Relaxed structures from a DFT study of interstitial O near the interface of amorphous HfO2 on amorphous In2O3

They can include metastable forms and reference structures, such as a clean host or a free molecule. Learned potentials proposed many of the starting structures, and made any amorphous part.

A periodic cell (Hf80In104O317, charge +1, net moment 1 μB), relaxed in HSE06:
501
Lattice="11 11 0 -11 11 0 0 0 26.2338" pbc="T T T"
O -0.119 9.489 0.041
O -0.133 20.502 0.011
Hf -3.295 8.101 0.24
O -1.477 7.158 0.28
Hf 7.727 8.127 0.278
O -5.236 9.413 0.321
O 5.814 9.452 0.29
O -1.462 18.165 0.321
O 0 4.561 0.405
Hf -5.32 5.436 0.382
O 0.024 15.533 0.425
Hf -5.437 16.512 0.376
In 1.85 16.632 0.485
O 3.962 17.373 0.478
In 1.793 5.7 0.593
O 3.871 6.466 0.568
In -1.164 11.223 0.613
O 1.074 11.83 0.58
O -9.968 11.885 0.558
In 9.829 11.232 0.674
O -3.262 11.822 0.732
O 7.742 11.873 0.762
O 2.721 3.682 1.004
O 2.724 14.651 1.001
O 2.771 9.681 1.128
O -8.298 9.76 1.066
In -6.931 8.264 1.266
In 0.759 2.92 1.421
In 4.295 8.31 1.431
In -5.272 11.319 1.406
In 5.754 11.321 1.425
In 0.777 13.883 1.43
O -4.338 6.994 1.618
O -7.21 12.287 1.612
O 3.807 12.265 1.617
O 6.506 7.145 1.67
O -2.36 9.316 1.698
O 8.652 9.326 1.725
O -1.097 1.984 1.932
In -0.303 8.324 1.915
O -1.077 12.939 1.885
O 1.643 18.235 1.947
In -0.212 19.28 1.883
In -3.034 13.835 2.031
O 1.466 7.231 2.096
In 7.933 13.853 2.075
O -5.397 15.622 2.144
O 5.59 15.565 2.172
In -8.897 11.189 2.444
In 2.128 11.155 2.458
O -4.874 13.019 2.606
O 6.119 12.988 2.67
In -6.776 14.082 2.7
In 4.189 14.052 2.724
O 0.995 4.752 2.907
O -2.66 15.705 2.947
O 1.04 15.806 2.966
O 0.235 21.153 2.996
O -2.708 4.69 3.073
O 0.192 10.199 3.099
O 1.358 1.97 3.299
O -6.745 7.578 3.264
O -5.333 10.234 3.297
O 5.676 10.153 3.259
O 1.404 12.966 3.289
O 4.195 7.589 3.402
In -3.504 9.209 3.373
In 7.539 9.176 3.439
In -4.428 5.912 3.463
In -4.347 16.896 3.462
In -0.835 5.352 3.644
In -0.826 16.354 3.645
In 2.404 17.413 3.687
In 2.36 6.469 3.794
O -0.967 7.459 3.769
O -0.719 18.47 3.82
In -0.687 12.372 3.898
In -0.706 1.51 3.963
O -2.734 12.967 4.072
O 8.262 13.036 4.136
O 3.497 4.517 4.164
O 3.485 15.517 4.192
O 7.443 7.484 4.491
O -3.827 7.581 4.494
O -8.335 10.546 4.498
O 2.656 10.586 4.525
In -4.635 11.979 4.559
In 6.342 11.96 4.585
In 1.598 3.629 4.656
O -6.613 13.021 4.652
O 4.343 13.026 4.668
O -0.548 14.327 4.719
In 1.554 14.613 4.701
O -0.542 3.467 4.84
In -6.759 9.066 4.756
In 4.197 9.087 4.869
In 0.757 20.498 4.921
O -3.102 10.43 4.984
O 7.88 10.486 4.979
In 0.777 9.586 5.052
O 2.249 18.987 5.144
O 2.214 8.065 5.3
O -4.598 5.031 5.438
O -4.588 16.021 5.418
In -2.713 3.603 5.538
In -2.606 14.505 5.521
O 1.297 5.603 5.567
O -1.71 16.377 5.621
O -0.281 0.479 5.67
O -1.785 5.503 5.688
In -2.057 7.523 5.666
O -0.293 11.459 5.715
O 1.29 16.522 5.717
In -6.195 14.744 5.803
In 4.796 14.733 5.82
In -1.911 18.406 5.896
In -7.819 11.877 6.106
In 3.21 11.894 6.139
O -5.913 10.727 6.197
O 5.09 10.717 6.158
O -4.242 13.379 6.238
O 6.67 13.416 6.224
O 1.827 2.55 6.414
O -6.364 7.93 6.533
O -0.653 8.889 6.485
O 1.834 13.59 6.504
O -0.579 19.964 6.457
O 4.614 7.939 6.625
In -2.011 10.54 6.692
In 9.019 10.577 6.655
In 2.656 17.752 6.852
In -0.233 4.92 6.981
In 2.615 6.739 6.99
In 6.002 6.354 7.129
O 4.166 5.222 7.22
In -5.005 6.349 7.151
O -3.432 7.851 7.222
O 7.505 7.933 7.199
In -0.207 16.011 7.169
O 4.141 16.217 7.222
O -6.792 13.373 7.43
In 0.339 1.581 7.517
O -1.372 3.116 7.462
In 0.333 12.558 7.535
O 4.215 13.357 7.483
O -1.3 14.119 7.49
O -9.104 10.939 7.618
O 1.896 10.93 7.609
In -5.32 9.332 7.845
In -5.054 12.307 7.805
In 5.772 9.31 7.868
In 6.003 12.354 7.852
O -1.105 17.682 7.892
O 1.544 4.993 8.137
O -3.603 10.746 8.098
O 7.43 10.789 8.068
O -0.918 6.418 8.293
O -0.876 11.084 8.413
O 10.144 11.103 8.396
O 1.513 16.069 8.409
O 1.843 18.799 8.428
In 2.965 3.612 8.531
In 2.929 14.606 8.506
In 0.379 20.26 8.544
O -3.754 5.163 8.625
O 1.663 7.673 8.56
In 0.372 9.26 8.597
O -3.723 16.116 8.585
O 4.733 10.921 8.966
O -6.319 10.954 9.007
In -2.7 7.125 9.072
O 5.904 7.608 9.116
O -5.198 7.66 9.076
In -2.732 18.153 9.095
In -2.512 14.309 9.228
O 1.492 2.183 9.365
In -2.317 3.492 9.359
O 1.473 13.171 9.398
O -4.441 13.357 9.532
In 2.695 11.321 9.565
In -8.359 11.361 9.595
O 6.596 13.392 9.583
In 0.681 6.043 9.701
O -1.437 8.841 9.701
O -1.405 19.846 9.677
O -0.71 15.413 9.905
In -2.379 10.77 10.008
In 8.655 10.781 9.983
In 1.745 17.377 9.982
O -0.607 4.387 10.063
O 3.979 15.309 10.148
O 4.031 4.203 10.167
In -4.999 15.536 10.155
In 5.987 15.468 10.166
O -9.603 9.939 10.408
O 1.406 9.955 10.397
O -1.701 1.803 10.637
O -1.665 12.843 10.567
O -1.037 16.493 10.55
O -4.363 9.994 10.836
O 6.72 9.969 10.785
In -5.448 11.817 10.821
In 5.663 11.757 10.801
In 0.339 2.885 11.091
O -3.101 7.284 11.145
In -5.3 7.981 11.113
In 0.422 13.853 11.13
In 5.661 8 11.156
O 3.696 12.099 11.238
O -3.105 18.343 11.172
O 3.339 18.288 11.169
O -3.246 4.238 11.328
O 3.554 7.42 11.284
O -7.409 12.123 11.339
O -3.215 15.219 11.255
O 0.438 7.147 11.428
O 0.556 18.251 11.448
O 1.657 4.733 11.537
O 1.672 15.765 11.526
O -5.305 5.923 11.714
O 5.726 5.9 11.728
In -1.331 8.257 11.811
In -1.283 19.254 11.767
In 1.969 8.59 11.851
In 3.642 5.411 11.959
In 1.968 19.721 11.985
O -2.011 10.271 12.072
O 9.049 10.263 12.055
In 3.692 16.351 12.104
O -4.263 12.194 12.427
In -2.712 13.583 12.403
In 8.257 13.571 12.441
O 6.733 12.145 12.489
O 0.953 1.594 12.723
In -3.368 5.855 12.733
In -3.33 16.873 12.688
O 1.149 12.732 12.785
O -0.745 14.672 12.763
O -0.781 3.672 12.887
In 0.201 5.498 12.917
In 0.215 16.554 12.925
In 3.2 13.081 12.968
In -7.964 13.232 13.04
O -5.227 8.639 13.123
In -3.917 10.257 13.147
O -6.569 14.706 13.108
O 4.453 14.658 13.149
O 5.796 8.707 13.166
In 7.209 10.23 13.228
O 0.16 8.994 13.304
In 10.476 11.021 13.325
O -1.495 17.797 13.348
O 0.196 20.097 13.32
O -1.536 6.763 13.379
O 3.08 9.089 13.529
O -7.849 9.143 13.572
In -0.836 10.761 13.72
O -1.707 12.607 13.987
O 9.258 12.567 14.02
O -3.8 14.435 14.149
O 1.613 3.912 14.225
O 3.985 6.087 14.159
O 7.18 14.453 14.187
O 3.959 17.105 14.166
O 1.477 15.126 14.27
Hf 0.179 13.665 14.535
O -4.236 16.976 14.546
Hf 0.121 2.666 14.609
O -4.306 5.984 14.578
O -2.233 9.338 14.635
O -7.342 12.032 14.609
O 3.688 11.959 14.602
O 0.761 6.385 14.736
Hf 4.487 8.099 14.697
O 8.72 9.293 14.684
O 0.795 17.56 14.704
Hf -6.479 8.127 14.753
In 2.221 10.426 14.805
Hf -5.582 15.316 14.782
In -8.74 10.477 14.891
Hf 5.4 15.297 14.857
O 0.506 0.574 15.129
Hf -0.549 7.942 15.143
O -4.099 11.334 15.108
O 0.509 11.548 15.127
Hf -0.549 19.073 15.133
O 6.897 11.353 15.161
Hf 2.443 5.487 15.516
Hf 2.391 16.552 15.524
Hf -3.037 13.21 15.604
Hf 7.933 13.196 15.624
O -1.306 14.614 15.624
O -1.328 3.619 15.67
O 1.173 8.83 15.711
O 1.213 19.889 15.746
O -4.758 8.433 15.763
O 6.13 8.383 15.815
O 3.615 3.864 15.933
O 3.568 14.892 15.924
O -7.09 9.774 16.071
O 3.821 9.75 16.085
Hf 4.924 11.6 16.215
Hf -6.052 11.653 16.198
O -1.76 17.535 16.245
O -1.809 6.486 16.255
O 3.308 7.194 16.305
O -5.077 13.602 16.253
O 5.887 13.603 16.275
O 3.348 18.233 16.328
Hf -3.843 17.833 16.417
Hf -3.857 6.815 16.457
Hf -2.947 10.037 16.487
Hf 8.089 10.081 16.492
O -1.839 11.779 16.545
O 0.899 2.463 16.613
O 9.147 11.832 16.601
O 0.938 13.46 16.553
O -5.298 5.344 16.724
O -5.277 16.349 16.674
O -1.023 9.228 16.866
O -0.957 20.367 16.905
Hf -1.616 4.712 17.307
Hf -1.594 15.74 17.253
Hf 0.096 0.789 17.414
O 1.759 5.061 17.369
Hf 2.267 8.543 17.371
Hf 0.111 11.825 17.398
O 1.723 16.085 17.369
Hf 2.255 19.536 17.415
O -2.972 3.215 17.489
O -4.734 10.729 17.472
O 6.248 10.698 17.481
O -2.95 14.236 17.45
O -7.331 12.179 17.625
O 3.654 12.168 17.629
Hf 2.574 14.158 17.642
Hf 2.584 3.136 17.655
O 7.821 8.375 17.738
O -3.232 8.351 17.765
O -9.47 10.439 17.884
O 1.47 10.423 17.884
Hf -4.746 14.995 17.991
Hf 6.243 14.976 18.03
O 0.667 7.482 18.124
O 0.647 18.503 18.131
O -3.346 16.617 18.228
O -3.355 5.602 18.258
O -6.584 14.449 18.562
O 4.398 14.44 18.565
O -0.38 4.452 18.79
Hf -1.071 8.605 18.826
O -2.502 10.353 18.8
O 8.482 10.37 18.83
O -0.395 15.451 18.767
Hf -1.099 19.62 18.822
O 1.498 12.702 18.931
O 1.509 1.692 18.955
O -0.92 12.561 19.027
O -0.906 1.554 19.058
Hf -4.427 9.676 19.127
Hf 6.576 9.665 19.131
O -7.815 9.079 19.196
O 3.171 9.062 19.178
Hf 1.217 5.831 19.364
O 5.841 7.837 19.383
O -5.175 7.854 19.39
Hf -8.066 11.174 19.384
Hf 2.919 11.159 19.377
Hf 1.187 16.834 19.367
O 3.107 17.331 19.539
O 2.145 3.904 19.64
O 3.142 6.301 19.577
O 2.134 14.914 19.631
O -1.966 7.205 19.914
O -6.018 10.736 19.917
O 4.969 10.705 19.926
O -1.982 18.212 19.916
Hf 0.25 2.931 20.147
Hf 0.237 13.935 20.128
O -4.854 15.462 20.08
O 6.131 15.451 20.095
Hf -3.862 6.399 20.23
Hf -3.864 17.39 20.232
O -0.498 9.897 20.254
O -0.505 20.9 20.252
Hf -2.04 11.571 20.427
Hf 8.955 11.585 20.449
Hf -6.989 7.69 20.504
Hf 4.026 7.695 20.513
Hf 4.094 14.644 20.538
Hf -6.892 14.664 20.534
O 0.481 7.421 20.634
O -3.776 12.782 20.614
O 7.218 12.788 20.627
O 0.463 18.423 20.637
O -7.329 12.7 20.805
O 3.671 12.684 20.785
O -3.791 10.224 21.053
O 7.198 10.227 21.071
O 0.291 4.901 21.184
O 1.929 10.743 21.213
O -9.077 10.753 21.217
O 0.275 15.896 21.169
O -2.574 5.121 21.291
O -1.391 13.445 21.339
O -2.565 16.12 21.294
O -1.393 2.455 21.363
O -5.539 6.648 21.48
O 5.472 6.666 21.513
Hf 5.639 11.756 21.549
Hf -5.349 11.762 21.552
Hf 0.845 9.086 21.741
Hf 0.83 20.098 21.729
Hf -1.095 6.514 21.849
Hf -3.554 14.481 21.844
Hf 7.436 14.488 21.858
Hf -1.107 17.525 21.851
O 1.108 2.467 22.002
O 3.213 4.706 21.988
O -3.212 7.562 22.025
O 2.775 8.077 22.041
O 1.109 13.464 21.983
O 3.195 15.697 21.979
O -3.196 18.554 22.04
O 2.757 19.089 22.026
O -5.612 13.84 22.149
O 5.372 13.834 22.154
O -1.667 11.092 22.377
O 9.338 11.099 22.396
O -0.99 8.495 22.644
O -6.734 10.919 22.738
O -0.998 19.504 22.655
O 4.268 10.932 22.75
Hf -8.499 12.075 22.81
Hf 2.487 12.061 22.823
Hf -2.949 9.535 22.899
Hf 8.044 9.541 22.907
Hf 1.334 4.439 23.019
Hf 1.32 15.43 22.997
O -4.567 4.791 23.19
O 0.696 6.459 23.172
O -4.547 15.788 23.195
O 0.684 17.449 23.151
Hf -0.761 1.77 23.304
Hf -0.759 12.758 23.279
Hf -4.591 6.819 23.367
Hf 6.455 6.809 23.406
O -4.217 11.305 23.518
O 6.796 11.313 23.54
O -2.782 13.744 23.507
O 8.217 13.774 23.537
O -4.857 8.844 23.636
O 6.145 8.841 23.625
Hf -6.562 15.399 23.64
Hf 4.423 15.393 23.639
O 1.14 9.025 23.837
O -10.157 11.591 23.837
O 0.832 11.585 23.819
O -7.983 13.821 23.827
O 3.008 13.807 23.827
O 1.128 20.03 23.823
O -1.706 6.237 23.92
O -1.72 17.239 23.945
O 4.494 17.45 23.892
O -0.225 3.633 24.007
O 4.543 6.439 23.978
Hf 2.604 7.304 24.009
O -0.227 14.624 23.998
Hf 2.581 18.314 23.982
O 2.506 5.219 24.505
O 2.489 16.208 24.501
Hf -5.987 10.298 24.552
Hf 5.026 10.293 24.558
Hf -0.533 7.855 24.701
Hf -0.542 18.86 24.706
O -2.419 8.983 24.804
O 8.555 8.969 24.82
O -7.523 8.919 24.935
O 3.507 8.919 24.919
O 3.153 11.433 24.884
O -7.838 11.46 24.863
O -1.625 12.089 25.01
O 9.372 12.112 25.046
Hf -3.547 12.736 25.106
Hf 7.446 12.752 25.122
In -1.574 4.703 25.327
In -1.55 15.685 25.335
O -4.138 6.567 25.373
O -4.126 17.565 25.44
Hf -9.275 10.18 25.503
O -6.001 14.897 25.535
O 5.007 14.869 25.514
O 1.268 7.338 25.608
Hf 1.783 10.099 25.564
O -5.497 12.099 25.604
O 5.507 12.102 25.616
O 1.242 18.298 25.573
In 3.584 13.228 25.895
In -7.428 13.256 25.895
O -3.163 3.611 26.219
O -3.095 14.536 26.18

A periodic cell (Hf80In104O317), relaxed in HSE06:
501
Lattice="11 11 0 -11 11 0 0 0 26.2338" pbc="T T T"
O -0.195 20.47 0.05
O -0.062 4.424 0.194
Hf 5.34 5.587 0.158
Hf -3.299 8.097 0.221
O 5.747 9.505 0.244
Hf 5.376 16.607 0.204
O -1.545 7.138 0.318
Hf 7.614 8.169 0.268
O -5.258 9.513 0.278
O -1.594 18.181 0.397
O 3.64 6.499 0.503
O 0.962 11.699 0.475
O 3.665 17.536 0.531
In -1.326 11.084 0.551
In 9.712 11.216 0.636
O -10.031 11.808 0.564
O -3.365 11.766 0.637
In 1.614 5.599 0.737
O 7.633 11.896 0.733
O 2.484 14.483 0.67
O -0.194 15.539 0.848
In 1.743 16.56 0.796
O 2.633 3.623 0.991
O 2.635 9.665 1.081
O -8.432 9.613 1.177
In 0.628 13.635 1.175
In 4.191 8.331 1.32
In -6.761 8.387 1.328
In 0.624 2.818 1.353
In 5.703 11.346 1.436
In -5.325 11.402 1.377
O -4.677 7.226 1.563
O 6.27 7.248 1.584
O -7.272 12.278 1.61
O 3.736 12.253 1.555
O -2.394 9.359 1.661
O 8.503 9.427 1.711
O -1.207 12.786 1.811
O -1.206 1.89 1.937
In -0.333 8.35 1.922
O -5.542 15.68 1.891
In -3.073 13.946 1.998
In 7.856 13.868 1.991
O 5.417 15.745 2.028
In -0.506 19.499 1.98
O 1.252 7.072 2.227
In 2.074 11.116 2.442
In 4.073 14.189 2.442
O 0.741 17.861 2.406
In -8.933 11.173 2.472
O -4.91 13.088 2.557
O 0.694 4.5 2.678
O 5.974 13.108 2.664
In -6.787 14.169 2.668
O 2.434 15.822 2.818
O -2.74 15.909 2.855
O -2.85 4.724 3.117
O 0.22 10.119 3.143
O 1.238 12.931 3.136
In -0.888 16.718 3.192
O 0.214 21.115 3.171
O 1.192 1.872 3.32
In -4.547 6.066 3.346
O -6.966 7.768 3.321
O 3.879 7.912 3.316
In -3.54 9.351 3.347
O -5.382 10.326 3.276
O 5.78 10.261 3.285
In -4.547 16.983 3.283
In -0.855 5.415 3.642
O -1.203 7.478 3.647
In 7.612 9.047 3.629
O -1.688 18.704 3.772
In 2.323 6.649 3.935
In -0.806 12.39 3.856
O -0.367 14.722 3.932
In 2.281 17.674 3.922
In -0.845 1.459 4.027
O 8.163 13.078 4.036
O -2.755 13.166 3.973
O 3.244 4.637 4.071
O -3.933 7.715 4.432
In 1.789 14.629 4.421
In 1.418 3.605 4.508
O -8.317 10.688 4.541
O 2.678 10.694 4.529
In 6.432 12.011 4.539
O 3.767 13.737 4.503
O 6.32 7.682 4.554
In -4.691 12.125 4.557
O -6.708 13.16 4.628
O -4.919 15.452 4.591
In 4.414 9.288 4.809
O -0.735 3.445 4.893
In -6.762 9.201 4.86
O -3.066 10.611 4.888
O 7.973 10.53 4.995
O 0.154 17.014 5.123
In -2.951 3.832 5.229
O 0.861 5.642 5.153
In 0.844 9.71 5.151
In 0.864 20.776 5.168
O -4.779 5.271 5.313
O -0.934 14.567 5.25
In -3.072 14.816 5.324
O 2.911 16.33 5.446
O 2.242 19.159 5.413
In -2.08 7.621 5.547
O 2.251 8.126 5.494
O -1.922 5.584 5.732
O -0.346 11.545 5.67
In -6.503 14.992 5.74
O -0.388 0.499 5.798
In 4.624 15.069 5.934
O -2.999 16.802 5.914
O 5.048 11.261 5.954
In 3.099 12.147 6.046
In -1.43 18.203 5.984
In -7.798 12.056 6.131
O 6.502 13.693 6.082
O -5.965 10.843 6.184
O -4.138 13.287 6.265
O 1.531 13.747 6.283
O 1.759 2.647 6.373
O -0.66 8.966 6.463
In 6.312 6.931 6.574
O -6.288 8.073 6.629
O -0.391 19.947 6.588
In -2.072 10.628 6.672
In -0.199 4.963 6.821
O 4.509 5.796 6.787
O 4.752 8.545 6.802
In 8.925 10.293 6.801
In 0.037 15.658 6.837
In 2.898 17.816 7.071
In -4.851 6.523 7.154
In 3.023 7.184 7.208
O -3.309 8.01 7.155
O 7.986 8.285 7.16
O 4.018 13.569 7.403
O -6.785 13.667 7.424
In 0.262 1.598 7.561
O 1.829 11.055 7.571
In 0.294 12.62 7.563
O -1.022 3.263 7.748
O -9.118 11.053 7.654
In 5.885 12.578 7.732
O -1.116 14.131 7.734
O 4.478 16.371 7.66
O 1.746 5.26 7.93
In -5.328 9.536 7.916
In -5.011 12.575 7.933
O -0.958 17.204 7.864
O -3.622 10.87 8.111
O 7.37 11.051 8.08
O 1.657 16.163 8.066
O -1.002 6.18 8.422
In 5.852 9.549 8.359
O -0.931 11.139 8.414
O 10.058 11.013 8.547
O 1.824 18.795 8.53
In 2.855 3.678 8.637
O -3.606 5.303 8.647
O 1.719 7.904 8.591
In 0.4 9.472 8.574
In 0.537 20.414 8.589
In 2.983 14.786 8.748
O -3.458 16.107 8.783
O 4.586 11.19 8.91
O 6.144 7.581 8.979
O -6.314 11.138 9.011
In -2.694 18.097 9.006
In -2.701 7.337 9.072
O -4.953 7.852 9.088
O 1.508 2.235 9.396
In -1.891 4.112 9.44
O 1.517 13.279 9.387
In 0.514 17.387 9.447
In 0.774 6.263 9.528
In -2.046 14.733 9.491
In 2.635 11.488 9.63
O 6.467 13.391 9.577
O -0.906 19.193 9.622
O -1.322 8.87 9.682
In -8.3 11.455 9.683
O -4.507 13.421 9.74
O 4.09 4.537 9.988
In -2.396 10.879 10.025
In 8.49 11.271 10.056
In -4.882 15.515 10.144
In 6.136 15.481 10.099
O 4.159 15.156 10.314
O -0.364 15.66 10.3
O 1.409 10.05 10.433
O -0.185 4.666 10.484
O -9.504 9.993 10.457
O 6.474 9.995 10.457
O -1.541 2.097 10.593
O -1.604 12.913 10.661
O -4.336 10.098 10.848
In 5.499 11.925 10.819
In -5.429 11.916 10.973
In 5.786 7.975 11.101
O -3.012 18.394 11.148
In 0.456 2.815 11.199
O -2.997 7.422 11.173
O 3.675 7.468 11.172
In -5.259 8.043 11.154
In 0.405 13.884 11.166
O -3.043 4.36 11.279
O -7.308 7.409 11.269
O 0.681 7.133 11.411
O 3.577 12.164 11.412
O -7.399 12.306 11.383
O -3.111 15.277 11.411
O 0.755 17.983 11.481
O -5.15 5.922 11.664
O 5.829 5.928 11.699
In -1.134 19.199 11.715
In -1.16 8.279 11.776
In 2.12 8.652 11.811
O 9.116 10.217 11.823
In 2.105 19.563 11.844
O 2.007 4.32 11.923
O 1.97 15.258 11.918
In 3.783 5.458 11.954
O -1.907 10.28 12.027
In 3.796 16.415 12.009
O 7.118 12.027 12.081
In -2.612 2.687 12.439
O -4.172 12.179 12.546
In -2.666 13.606 12.502
In -3.279 5.977 12.699
In -3.25 16.935 12.71
O 0.949 1.502 12.806
In 0.317 5.455 12.798
O 0.938 12.538 12.803
In 0.348 16.429 12.883
O -0.692 3.655 12.981
In 2.967 13.42 13.046
O -0.706 14.655 12.964
O 5.895 8.751 13.097
In -7.994 13.454 13.103
O -6.376 14.72 13.101
O -5.113 8.662 13.187
In -3.748 10.239 13.21
In 7.32 10.241 13.199
O 4.58 14.679 13.156
O 0.262 20.02 13.222
O -1.39 6.784 13.318
O 0.274 9.048 13.258
In 10.443 10.908 13.345
O -1.395 17.785 13.336
In -0.498 10.965 13.371
O -7.832 9.111 13.527
O 3.18 9.086 13.523
O 9.269 12.5 13.988
O 4.009 6.126 14.118
O -1.713 12.522 14.063
O 7.217 14.326 14.138
O 4.036 17.088 14.175
O -3.725 14.442 14.261
O 1.665 3.798 14.421
O 1.622 14.863 14.437
O -4.237 17.006 14.536
Hf 0.144 2.582 14.641
O -4.145 5.898 14.57
O 0.85 6.378 14.639
O 8.857 9.389 14.551
O -7.349 12.075 14.606
O 3.634 12.068 14.585
Hf -6.465 8.111 14.718
Hf 4.594 8.12 14.673
O -2.19 9.262 14.655
Hf 0.14 13.601 14.67
O 0.849 17.403 14.703
In 2.29 10.435 14.8
In -8.722 10.467 14.785
Hf -5.506 15.298 14.8
Hf 5.483 15.264 14.818
Hf -0.49 7.967 15.079
O 6.895 11.322 15.062
Hf -0.487 18.975 15.056
O -4.076 11.296 15.161
O -10.501 11.485 15.175
O 0.53 11.487 15.193
Hf 2.493 5.498 15.494
Hf 2.488 16.482 15.546
Hf 7.971 13.139 15.627
O -1.331 3.537 15.681
O 6.327 8.428 15.728
O 1.252 8.789 15.697
Hf -3.031 13.146 15.671
O -1.304 14.56 15.723
O 1.23 19.825 15.688
O -4.784 8.35 15.806
O 3.691 3.882 15.947
O 3.944 9.746 16.005
O -7.111 9.756 16.038
O 3.67 14.857 15.977
Hf 4.931 11.622 16.147
Hf -6.059 11.612 16.178
O -1.761 17.465 16.232
O -1.717 6.475 16.25
O 3.421 7.197 16.304
O -5.06 13.555 16.3
O 5.944 13.573 16.26
O 3.369 18.196 16.334
Hf -3.8 6.781 16.43
Hf 8.077 9.984 16.427
Hf -3.801 17.791 16.429
Hf -2.892 10.005 16.473
O 9.144 11.733 16.581
O -1.836 11.754 16.626
O 0.892 2.407 16.658
O -5.245 5.332 16.706
O 0.901 13.394 16.674
O -5.225 16.335 16.697
O -1.005 20.192 16.844
O -0.933 9.286 16.902
Hf -1.594 4.682 17.288
O 1.794 5.05 17.347
Hf -1.592 15.696 17.317
Hf 0.103 0.728 17.403
Hf 2.296 8.471 17.383
O 6.287 10.688 17.422
Hf 0.12 11.696 17.419
O 1.792 16.043 17.394
Hf 2.261 19.498 17.382
O -2.954 3.181 17.499
O -4.741 10.655 17.465
O -2.94 14.188 17.534
Hf 2.607 3.101 17.611
O -7.341 12.12 17.62
O 3.669 12.129 17.598
Hf 2.601 14.089 17.639
O -3.167 8.311 17.762
O 7.79 8.316 17.767
O -9.504 10.359 17.9
O 1.57 10.357 17.871
Hf -4.734 14.956 18.007
Hf 6.26 14.953 18.008
O 0.698 7.449 18.14
O 0.681 18.45 18.166
O -3.322 5.572 18.252
O -3.322 16.586 18.266
O -6.568 14.38 18.552
O 4.431 14.371 18.576
O -0.358 4.403 18.761
Hf -1.078 8.561 18.813
O -2.509 10.305 18.828
O 8.509 10.304 18.802
O -0.36 15.415 18.802
Hf -1.092 19.566 18.811
O -0.912 1.496 19.034
O 1.514 1.613 18.969
O 1.525 12.607 18.984
Hf -4.429 9.622 19.109
Hf 6.577 9.64 19.088
O -0.893 12.492 19.057
O -7.821 8.986 19.204
O 3.223 8.99 19.196
Hf 1.236 5.775 19.351
O -5.169 7.796 19.438
Hf -8.075 11.098 19.376
Hf 2.949 11.102 19.359
Hf 1.234 16.784 19.39
O 5.853 7.817 19.455
O 2.154 3.84 19.594
O 3.161 6.243 19.583
O 2.146 14.841 19.635
O 3.159 17.233 19.646
O -1.943 7.134 19.909
O -6.028 10.667 19.913
O 4.997 10.724 19.864
O -1.928 18.149 19.929
Hf 0.256 2.865 20.108
Hf 0.256 13.871 20.127
O -4.849 15.426 20.089
O 6.144 15.433 20.09
Hf -3.861 6.362 20.228
Hf -3.842 17.36 20.241
O -0.489 9.828 20.253
O -0.5 20.812 20.276
Hf -2.047 11.532 20.426
Hf 8.959 11.514 20.419
Hf -6.895 14.584 20.506
Hf 4.099 14.605 20.53
Hf -6.986 7.643 20.585
Hf 4.025 7.624 20.559
O -3.785 12.731 20.603
O 7.228 12.729 20.591
O 0.51 7.355 20.658
O 0.527 18.354 20.707
O -7.335 12.625 20.797
O 3.654 12.641 20.808
O 7.196 10.167 21.039
O 0.306 4.845 21.146
O -3.812 10.18 21.055
O -9.061 10.644 21.228
O 1.948 10.645 21.198
O 0.295 15.843 21.203
O -1.398 2.392 21.331
O -2.568 5.077 21.293
O -1.401 13.421 21.341
O -2.553 16.085 21.314
Hf -5.361 11.704 21.539
Hf 5.643 11.712 21.523
O -5.539 6.602 21.578
O 5.474 6.594 21.563
Hf -1.099 6.469 21.828
Hf 0.844 9.013 21.752
Hf -3.543 14.434 21.822
Hf 7.452 14.428 21.809
Hf 0.85 20.012 21.801
O 3.207 4.643 21.932
Hf -1.074 17.469 21.88
O 1.103 2.378 21.96
O -3.211 7.545 21.989
O 1.074 13.412 22.012
O 3.213 15.66 21.98
O -3.172 18.508 22.043
O 2.775 7.957 22.108
O -5.615 13.786 22.13
O 5.4 13.786 22.124
O 2.787 18.988 22.163
O 9.313 11.034 22.37
O -1.678 11.057 22.371
O -1.001 8.448 22.651
O 4.267 10.842 22.689
O -6.749 10.867 22.735
O -0.983 19.445 22.707
Hf -8.519 11.998 22.797
Hf 2.483 11.983 22.762
Hf -2.966 9.503 22.881
Hf 8.031 9.486 22.89
Hf 1.317 4.37 22.971
Hf 1.335 15.378 23.024
O -4.536 4.72 23.196
O 0.589 6.356 23.217
O -4.533 15.716 23.194
O 0.664 17.37 23.228
Hf -0.774 1.684 23.26
Hf -0.77 12.724 23.279
Hf -4.473 6.739 23.403
Hf 6.5 6.729 23.413
O 6.775 11.247 23.497
O -4.235 11.252 23.5
O -2.763 13.708 23.487
O 8.211 13.722 23.502
O 6.132 8.764 23.618
Hf -6.57 15.319 23.573
Hf 4.446 15.34 23.61
O -4.858 8.769 23.665
O 3.053 13.731 23.742
O -10.189 11.48 23.791
O 0.81 11.486 23.765
O -8.003 13.746 23.784
O -0.269 3.558 23.89
O -1.87 6.21 23.888
O 1.12 8.898 23.859
O -1.747 17.184 23.998
O 1.118 19.897 23.957
O 4.608 6.331 24.135
Hf 2.586 7.207 24.101
O -0.163 14.555 24.163
O 4.627 17.347 24.178
Hf 2.579 18.215 24.156
O 2.521 5.14 24.4
Hf 4.996 10.228 24.517
Hf -6.003 10.259 24.547
O 2.542 16.14 24.454
Hf -0.569 7.755 24.707
O -2.453 8.943 24.802
O 8.52 8.946 24.822
O 3.117 11.343 24.795
Hf -0.584 18.801 24.789
O -7.889 11.399 24.884
O 3.488 8.845 24.954
O -7.532 8.879 25.019
O -1.668 12.027 24.975
O 9.322 12.036 25.002
Hf -3.595 12.714 25.067
Hf 7.395 12.702 25.067
In -1.659 4.58 25.178
O -4.098 6.504 25.442
In -1.539 15.673 25.418
O -4.12 17.547 25.446
Hf 1.702 10.072 25.503
O -5.564 12.119 25.527
O 5.452 12.076 25.536
O -6.055 14.84 25.47
O 4.945 14.861 25.536
O 1.184 7.187 25.636
Hf -9.293 10.126 25.567
O 1.148 18.102 25.721
In 3.565 13.139 25.765
In -7.484 13.239 25.875
O -3.157 3.495 26.153
O -0.176 9.395 26.23
O -3.068 14.477 26.158
